DFT results

At the DFT-r2SCAN level, the (111) face of Ba2EuReO6 (Fm-3m, no. 225) (top layer a half-occupied layer of Eu, then Ba) shows a moment within spheres of topmost atoms (Eu) of 6.45 μB and a moment within spheres of topmost atoms (Re) of 0.49 μB.

According to r2SCAN+rVV10, the (11-20) face of KMo3Te3 (P63/m, no. 176) (top layer Te, then Te and Mo) has an outer atoms move out from slab middle (Te) of -0.04 Å.

According to r2SCAN with HSE06 band edges, tin substituting for germanium in ordered Ge0.125Si0.875 (P-43m, no. 215) (in the growth regime where the defect forms most readily) has a formation energy with Fermi level in mid gap of 0.59 eV.

According to DFT-r2SCAN, a chemically disordered alloy of GaP0.891As0.109 (F-43m, no. 216) has a mixing energy of 2.4 meV/atom, an interaction parameter of 0.050 eV per shared site, a density of 4.27 g/cm³ and a volume above Vegard's law of 0.0 %.